Simulation summary

HfTi$_3$P$_4$ (Pm$\bar{3}$m, #221) | DFT (LDA) | mean density of states in a window of roughly ±0.2 eV centred on E$_F$ 0.585 states/eV per atom